DFT results

With transition-state theory on r2SCAN+rVV10, we obtain for HfCl4 adsorbed on a full inhibitor layer of iodoethane (bound by EtI → C2H4* + I* + ½ H2; 2.7 per nm²), less one molecule per cell, on clean tungsten (110) surface (1.48 nm² cell) (remark: not checked against measurements; the inhibitors move aside, over an unknown barrier; the reference layer relaxed to a lower form; with estimated vibrations) a Arrhenius activation energy of molecular desorption (250 °C) of 1.90 eV, a log10 of the prefactor of molecular desorption in s⁻¹ (250 °C) of 17.8, a log10 of the rate constant of molecular desorption in s⁻¹ (150 °C) of -4.8, a log10 of the rate constant of molecular desorption in s⁻¹ (250 °C) of -0.5 and a log10 of the rate constant of molecular desorption in s⁻¹ (350 °C) of 2.4.